Simulation summary

interstitial H near the interface of pseudomorphic Al0.25Ga0.75N on GaN(0001), 0.1 Å into the Al0.25Ga0.75N from interface 2, the N face, (000-1), of GaN against Al0.25Ga0.75N, bonded to 1 Ga + 1 N at charge +1, bonded to 1 Al + 2 Ga at charge -1, Fermi level at the VBM of GaN, against H2 molecules | HISS (remark: one site in one model; not checked against measurements) | defect formation energy in charge state +1 -1.10 eV | defect formation energy in charge state 0 3.10 eV | defect formation energy in charge state -1 5.36 eV
O-deficient, Be-doped monoclinic HfO2 (P21/c), 3.12% of cation sites holding Be and 1.56% of O sites empty for charge neutrality, on a (111) polar-phase template at +2% epitaxial strain, in its own energetically favored orientation, one Hf31BeO63 quasirandom configuration | r2SCAN+rVV10 | average Bader charge per Be atom 1.76 e | average Bader charge per Hf atom 2.72 e | average Bader charge per O atom -1.37 e
dissociation of star-shaped C4* into CCC* and C* on Ru(0001), star-C4: three bare carbon atoms around a fourth | harmonic transition-state theory on rev-vdW-DF2 (remark: this method missed its lab check on barriers) | base-10 logarithm of the forward reaction rate constant in s⁻¹ at 200 °C 6.3 | base-10 logarithm of the forward reaction rate constant in s⁻¹ at 300 °C 7.6 | base-10 logarithm of the forward reaction rate constant in s⁻¹ at 400 °C 8.5 | base-10 logarithm of the per-site reverse rate constant in s⁻¹ at 300 °C and unit coverages 1.2
β-Si3N4, Cr atom occupying a Si lattice site, spin magnetic moments of 3 and 4 μB in charge states -1 and -2, respectively | DD-r2SCAN (remark: such values missed their lab check) | PL FWHM (0 K, electron capture, initial charge -1) 0.57 eV | full width at half maximum of the emission band at 0 K for hole capture at charge -2 0.59 eV